Calculated properties

* amorphous SiO2 with 4.1 OH per nm², reaction O-[C4H12NSi]* + HfCp2Me2 → O-Hf(C5H5)2Me* + [C4H12NSi]Me (HfCp2Me2 = bis(cyclopentadienyl)dimethylhafnium) at a full inhibitor layer of bis(dimethylamino)dimethylsilane (bound by SiMe2(NMe2)2 + H* → SiC4H12N* + C2H7N; 2.1 per nm²), less one molecule per cell,, 1.45 nm² cell, gas at 10 Pa: transition-state theory on r²SCAN+rVV10 (remark: not checked against measurements; a higher saddle may lie on the way; from a constrained structure, not a true saddle; one patch of a glass that a learned potential made; the reference layer relaxed to a lower form; the slab has a lower form; with estimated vibrations) log10 of the prefactor of the reaction from the adsorbed state in s⁻¹ at 250 °C 12.3, log10 of the rate constant from the adsorbed state in s⁻¹ at 250 °C -16.4
* bare Mo(110), reaction Ru(EtCp)2 → Ru(EtCp)* + EtCp* (Ru(EtCp)2 = bis(ethylcyclopentadienyl)ruthenium) at a full inhibitor layer of acetylacetone (enol) (bound by Hacac → C5H7O2* + ½ H2; 3.3 per nm²), 1.54 nm² cell, gas at 10 Pa: transition-state theory on r²SCAN+rVV10 (remark: not checked against measurements; a surface atom is drawn up, over an unknown barrier; from a constrained structure, not a true saddle; with estimated vibrations) log10 of the prefactor of the reaction from the adsorbed state in s⁻¹ at 250 °C 12.9, log10 of the rate constant from the adsorbed state in s⁻¹ at 250 °C -49.8
* amorphous Si$_3$N$_4$ with 4.3×10¹⁴ cm⁻² NH$_2$ and 4.3×10¹⁴ cm⁻² NH, reaction [C5HF6O2]* + HfCl4 → Cl* + [C5HF6O2]HfCl3 at a full inhibitor layer of hexafluoroacetylacetone (enol) (bound by Hhfac + NH2* → C5HO2F6* + NH3; 1.7 per nm²), less one molecule per cell,, 10 Pa gas pressure, 1.16 nm² cell: transition-state theory on r²SCAN+rVV10 (remark: not checked against measurements; from a constrained structure, not a true saddle; its edge-sharing tetrahedra may be unusually reactive; one patch of a glass that a learned potential made; other bonds change too; the slab has a lower form; with estimated vibrations) log10 of the prefactor of the reaction from the adsorbed state in s⁻¹ at 250 °C 13.1, log10 of the rate constant from the adsorbed state in s⁻¹ at 250 °C -7.6
* clean (111) facet of Cu, reaction HfCp(NMe2)3 → Hf(C5H5)(NMe2)2* + NMe2* (HfCp(NMe2)3 = (cyclopentadienyl)tris(dimethylamido)hafnium) at a full inhibitor layer of butyl(dimethylamino)dimethylsilane (bound by SiMe2(nBu)(NMe2) → SiC8H20N* + ½ H2; 1.3 per nm²), 10 Pa gas pressure, 1.48 nm² cell: transition-state theory on r²SCAN+rVV10 (remark: not checked against measurements; the inhibitors move aside, over an unknown barrier; with estimated vibrations) log10 of the prefactor of the reaction from the adsorbed state in s⁻¹ at 250 °C 9.8, log10 of the rate constant from the adsorbed state in s⁻¹ at 250 °C -4.9
* OH-terminated amorphous Al$_2$O$_3$ (7.2 OH nm⁻²), reaction MoCl5 → MoCl4* + Cl* at a full inhibitor layer of bis(dimethylamino)dimethylsilane (bound by SiMe2(NMe2)2 + H* → SiC4H12N* + C2H7N; 1.8 per nm²), less one molecule per cell,, 10 Pa gas pressure, 1.11 nm² cell: transition-state theory on r²SCAN+rVV10 (remark: not checked against measurements; one patch of a glass that a learned potential made; the slab has a lower form; with estimated vibrations) log10 of the prefactor of the reaction from the adsorbed state in s⁻¹ at 400 °C 11.7, log10 of the rate constant from the adsorbed state in s⁻¹ at 400 °C 5.8
* amorphous HfO2 with 6.7 OH per nm², reaction [C2H3O2]* + HfCp(NMe2)3 → NMe2* + [C2H3O2]Hf(C5H5)(NMe2)2* (HfCp(NMe2)3 = (cyclopentadienyl)tris(dimethylamido)hafnium) at a full inhibitor layer of acetic acid (bound by AcOH + OH* → C2H3O2* + H2O; 6.7 per nm²), less one molecule per cell,, 1.19 nm² cell, gas at 10 Pa: transition-state theory on r²SCAN+rVV10 (remark: not checked against measurements; one patch of a glass that a learned potential made; with estimated vibrations) log10 of the prefactor of the reaction from the adsorbed state in s⁻¹ at 250 °C 8.1, log10 of the rate constant from the adsorbed state in s⁻¹ at 250 °C -15.2
* OH-terminated amorphous TiO$_2$ (4.1 OH nm⁻²), reaction O-[C4H12NSi]* + Hf(NMe2)4 → O-Hf(NMe2)3* + [C4H12NSi]NMe2* (Hf(NMe2)4 = tetrakis(dimethylamido)hafnium) at a full inhibitor layer of bis(dimethylamino)dimethylsilane (bound by SiMe2(NMe2)2 + H* → SiC4H12N* + C2H7N; 2.0 per nm²), 10 Pa gas pressure, 1.46 nm² cell: transition-state theory on r²SCAN+rVV10 (remark: not checked against measurements; from a constrained structure, not a true saddle; one patch of a glass that a learned potential made; the true top may be higher; with estimated vibrations) log10 of the prefactor of the reaction from the adsorbed state in s⁻¹ at 250 °C 9.2, log10 of the rate constant from the adsorbed state in s⁻¹ at 250 °C -0.3
* amorphous WO$_3$ with 4.1 × 10¹⁴ OH/cm² (model of W native oxide), reaction [C2H3O2]* + Hf(NMe2)4 → NMe2* + [C2H3O2]Hf(NMe2)3 (Hf(NMe2)4 = tetrakis(dimethylamido)hafnium) at a full inhibitor layer of acetic acid (bound by AcOH + OH* → C2H3O2* + H2O; 3.4 per nm²), less one molecule per cell,, 10 Pa gas pressure, 1.46 nm² cell: transition-state theory on r²SCAN+rVV10 (remark: not checked against measurements; from a constrained structure, not a true saddle; may be too low, as electrons probably enter the slab's coarsely sampled conduction band; one patch of a glass that a learned potential made; with estimated vibrations) log10 of the prefactor of the reaction from the adsorbed state in s⁻¹ at 250 °C 13.1, log10 of the rate constant from the adsorbed state in s⁻¹ at 250 °C -2.7
* clean (0001) facet of Co, reaction Ru(EtCp)2 → Ru(EtCp)* + EtCp* (Ru(EtCp)2 = bis(ethylcyclopentadienyl)ruthenium) at a full inhibitor layer of acetic acid (bound by AcOH → C2H3O2* + ½ H2; 6.8 per nm²), less one molecule per cell,, 10 Pa gas pressure, 1.47 nm² cell: transition-state theory on r²SCAN+rVV10 (remark: not checked against measurements; from a constrained structure, not a true saddle; the inhibitors move aside, over an unknown barrier; with estimated vibrations) log10 of the prefactor of the reaction from the adsorbed state in s⁻¹ at 250 °C 13.1, log10 of the rate constant from the adsorbed state in s⁻¹ at 250 °C -27.7
* clean (110) facet of W, reaction HfCp2Cl2 → C10H9Cl2Hf* + H* (by C-H scission; HfCp2Cl2 = dichlorobis(cyclopentadienyl)hafnium) at a full inhibitor layer of acetylacetone (enol) (bound by Hacac → C5H7O2* + ½ H2; 2.7 per nm²), 10 Pa gas pressure, 1.48 nm² cell: transition-state theory on r²SCAN+rVV10 (remark: not checked against measurements; with estimated vibrations) log10 of the prefactor of the reaction from the adsorbed state in s⁻¹ at 250 °C 12.0, log10 of the rate constant from the adsorbed state in s⁻¹ at 250 °C -13.7
* Si(100)-2×1:H, with a single H on every dimer atom, reaction RuCp2 → Ru(C5H5)* + C5H5* (with further changes of bonds, opening one of the surface's Si-Si bonds; RuCp2 = bis(cyclopentadienyl)ruthenium), 10 Pa gas pressure, 1.18 nm² cell: transition-state theory on r²SCAN+rVV10 (remark: this method missed its lab check on sticking probabilities; a higher saddle may lie on the way; other bonds change too; the saddle covers only part of the step; with estimated vibrations) log10 of the prefactor of the reaction from the adsorbed state in s⁻¹ at 250 °C 12.9, log10 of the rate constant from the adsorbed state in s⁻¹ at 250 °C -11.1
* Mo native oxide, modeled as a-MoO$_3$ with 4.1 OH/nm², reaction Ru(C6H6)(chd) → C12H13Ru* + H* (by C-H scission; Ru(C6H6)(chd) = (benzene)(1,3-cyclohexadiene)ruthenium), 10 Pa gas pressure, 1.46 nm² cell: transition-state theory on r²SCAN+rVV10 (remark: this method missed its lab check on sticking probabilities; a lower path may exist; an upper limit; its electronic state is in doubt; one patch of a glass that a learned potential made; with estimated vibrations) log10 of the prefactor of the reaction from the adsorbed state in s⁻¹ at 250 °C 13.0, log10 of the rate constant from the adsorbed state in s⁻¹ at 250 °C -1.4
* clean (0001) facet of Ru, reaction RuCp2 → C10H9Ru* + H* (by C-H scission; RuCp2 = bis(cyclopentadienyl)ruthenium) at a full inhibitor layer of butanal (bound by butanal → C4H7O* + ½ H2; 3.8 per nm²), less one molecule per cell,, 10 Pa gas pressure, 1.57 nm² cell: transition-state theory on r²SCAN+rVV10 (remark: not checked against measurements; the inhibitors move aside, over an unknown barrier; with estimated vibrations) log10 of the prefactor of the reaction from the adsorbed state in s⁻¹ at 250 °C 12.1, log10 of the rate constant from the adsorbed state in s⁻¹ at 250 °C 12.3, log10 of the rate constant of the reverse reaction in s⁻¹ at 250 °C 4.5, log10 of the reaction probability per impingement at T = 250 °C 0.0
* Cu native-oxide surrogate, Cu$_2$O(100) with 5.6 bridging OH per square nanometer, reaction CoCp2 → Co(C5H5)* + C5H5* (CoCp2 = bis(cyclopentadienyl)cobalt), 10 Pa gas pressure, 1.43 nm² cell: transition-state theory on r²SCAN+rVV10 (remark: this method missed its lab check on sticking probabilities; a higher saddle may lie on the way; a lower path may exist; a spin crossing wasn't calculated; its electronic state is in doubt; with estimated vibrations) log10 of the prefactor of the reaction from the adsorbed state in s⁻¹ at 250 °C 11.9, log10 of the rate constant from the adsorbed state in s⁻¹ at 250 °C -5.6
* hydroxylated monoclinic ZrO$_2$ ($\bar{1}$11) surface with a bridging OH density of 4.5 nm⁻², reaction Ru(tmm)(CO)3 → Ru(tmm)(CO)2* + CO (Ru(tmm)(CO)3 = tricarbonyl(trimethylenemethane)ruthenium) at a full inhibitor layer of bis(dimethylamino)dimethylsilane (bound by SiMe2(NMe2)2 + H* → SiC4H12N* + C2H7N; 2.3 per nm²), 10 Pa gas pressure, 1.33 nm² cell: transition-state theory on r²SCAN+rVV10 (remark: not checked against measurements; from a constrained structure, not a true saddle; the reference layer relaxed to a lower form; with estimated vibrations) log10 of the prefactor of the reaction from the adsorbed state in s⁻¹ at 250 °C 12.9, log10 of the rate constant from the adsorbed state in s⁻¹ at 250 °C -43.5
* clean (111) facet of Pt, reaction MoCl5 → MoCl5* (between the inhibitors) at a full inhibitor layer of trimethoxy(propyl)silane (bound by Si(nPr)(OMe)3 → SiC6H15O3* + ½ H2; 1.8 per nm²), 10 Pa gas pressure, 1.67 nm² cell: transition-state theory on r²SCAN+rVV10 (remark: not checked against measurements; from a constrained structure, not a true saddle; the adsorbed precursor is ionized, so this holds only at about one per cell; the inhibitors move aside, over an unknown barrier; the top may be a constrained point on the way into the layer; with estimated vibrations) log10 of the prefactor of the reaction from the adsorbed state in s⁻¹ at 400 °C 12.2, log10 of the rate constant from the adsorbed state in s⁻¹ at 400 °C 10.0